Simulation summary

formula & system & functional & remark & result \\
\hline
amorphous SiCN:H dielectric whose H atomic fraction is 39% (represented by Si36N22C28H54) & reaction Si-H + NH3 → Si-NH2 + H2 of one molecule with one Si-H bond, at one 1.5 Å bond picked for a low transition state, with the attacked Si bonded to 2 H, 1 N and 1 C, and the leaving H to 1 Si, with the molecule beside it, before it reacts & r²SCAN+rVV10 & the glass is a bond-switching model & Bader charge of the attacked Si 2.79 e; Bader charge of the leaving H -0.67 e; Bader charge of the molecule's N -1.19 e; Bader charge of the transferred H 0.40 e \\
SiO2 in the amorphous state & reaction Si-O + HBr → Si-Br + H-O of one molecule with one Si-O bond, at one 1.6 Å bond picked as typical, with the attacked Si bonded to 4 O, and the leaving O to 2 Si at an angle of 165° to the bond, in the product & r²SCAN+rVV10 & a learned potential made the glass; the attacked bond doesn't fully break & Bader charge of the attacked Si 3.16 e; Bader charge of the leaving O -1.55 e; Bader charge of the molecule's Br -0.69 e; Bader charge of the transferred H 0.69 e \\